Simulation summary

1. low-cristobalite SiO2(101) (single-silanol coverage: 4.9 nm⁻²), band of the rock of CH2 bonded to two C (mixed with the skeletal bend at Ir bonded to four C and two O; Ir-C stretch of CH bonded to two C and Ir; the 5th highest in wavenumber of 5 such; one mode per cell) at the reacting site after the step O-H* + Ir(EtCp)(cod) → O-Ir(cod)* + EtCpH (cod = 1,5-cyclooctadiene), 1.6 nm² per periodic cell: rev-vdW-DF2 (remark: such values missed their lab check in r2SCAN+rVV10; the product may have lower forms; less sure, as it couples to atoms that were held) band position (harmonic approximation) 407 cm^-1
2. p(2×2)-O on Ru(0001) at a quarter monolayer in hcp hollows, band of the bend of CH bonded to two C and Ru (mixed with the C-C stretch of CH bonded to two C and Ru; the 4th highest in wavenumber of 7 such; 6 modes per cell) at the reacting site after the step RuCp2 → Ru(C5H5)* + C5H5*, 1.0 nm² per periodic cell: r2SCAN+rVV10 (remark: such values missed their lab check in r2SCAN+rVV10; the product may have lower forms) intensity-weighted mean harmonic frequency 1037 cm^-1
3. adsorbate-free Mo(110), band of the antisymmetric Mo-O stretch of O bonded to three Mo (the higher in wavenumber of 2 such; one mode per cell) at the reacting site after the step OMe* → O* + CH3* (earlier: OMe is adsorbed alone), 1.1 nm² per periodic cell: rev-vdW-DF2 (remark: such values missed their lab check in r2SCAN+rVV10; the product may have lower forms) band position (harmonic approximation) 401 cm^-1
4. amorphous Si3N4 surface carrying 4.3 × 10¹⁴ NH2/cm² and 4.3 × 10¹⁴ NH/cm², band of the N-H stretch of weakly hydrogen-bonded NH bonded to two Si (one mode per cell) at the reacting site after the step N-H* + Hf(NMe2)4 → N-Hf(NMe2)3* + HNMe2, 1.2 nm² per periodic cell: rev-vdW-DF2 (remark: such values missed their lab check in r2SCAN+rVV10; one small patch, and a learned potential made the glass; the product may have lower forms) band position (harmonic approximation) 3490 cm^-1
5. m-zirconia, defect pair of N at the O position and Y at the Zr position (NO–YZr), charge +4, at a 3-fold site of O, C1 symmetry, local vibrational mode: the 3rd highest of 3: r2SCAN meta-GGA (remark: its lab check passed, but had no case like this; the structure may be metastable in r2SCAN) harmonic wavenumber ν̃ 902 cm^-1, harmonic LVM frequency (defect nitrogen as ¹⁵N instead of ¹⁴N) 897 cm^-1
6. H-terminated Si(110) (apart from the reaction site), band of the bend of GeH bonded to Ge and two Si (2 modes per cell) at the reacting site before the step CH3* + H* → CH4(g) (at two bonded surface atoms (Ge-CH3 and Ge-H)), 1.3 nm² per periodic cell: GGA-PBEsol intensity-weighted mean harmonic frequency 545 cm^-1
7. alpha-gallium nitride, defect pair of B at the Ga position and a Ga vacancy defect (BGa–VGa), charge -1, C1 symmetry, local vibrational mode: the 3rd highest of 6 found about its light atoms, in a phonon gap: PBEsol at r2SCAN's lattice (remark: its lab check passed, but had no case like this) harmonic wavenumber ν̃ 469 cm^-1
8. boron nitride in F-43m, no. 216, defect pair of Be at the B position and interstitial H (Be_{B}–H_{i}), charge 0, Cs symmetry, local vibrational mode: the 2nd highest of 2, a bend or wag of H across its bond to N: HSE06 at r2SCAN's lattice harmonic wavenumber ν̃ 1721 cm^-1
9. baddeleyite-type hafnium oxide, defect pair of Nb at the Hf position and Si at the Hf position (NbHf–SiHf), charge 0, C1 symmetry, local vibrational mode: the highest of 2, mainly a stretch of O-Si: RPBE at r2SCAN's lattice (remark: its lab check passed, but had no case like this) harmonic wavenumber ν̃ 925 cm^-1
10. wurtzite AlN in P63mc, B on Al's site next to a vacancy of N, charge -1, C1 symmetry, local vibrational mode: the only one, mostly of atoms other than the defect's B, in a phonon gap: PBEsol at r2SCAN's lattice (remark: its lab check passed, but had no case like this) harmonic wavenumber ν̃ 585 cm^-1
11. a-InGaZnO4 terminated by OH at an areal density of 6.9 nm⁻², band of the O-H stretch of OH bonded to Ga (one mode per cell) at the reacting site before the step O-ZrCl3* + H2O → O-ZrCl2(OH)* + HCl (earlier: ZrCl4 binds at O-H and loses Cl as HCl), 1.2 nm² per periodic cell: GGA-PBEsol (remark: such values missed their lab check in r2SCAN+rVV10; one small patch, and a learned potential made the glass; other bonds also changed, which the equation doesn't show) band position (harmonic approximation) 3703 cm^-1
12. bixbyite indium oxide, defect pair of Si at the In position and Ti at the In position (SiIn–TiIn), charge +2, C1 symmetry, local vibrational mode: the 2nd highest of 5 found about its light atoms, mainly a stretch of O-Si: HSE06 at r2SCAN's lattice (remark: its lab check passed, but had no case like this) harmonic wavenumber ν̃ 786 cm^-1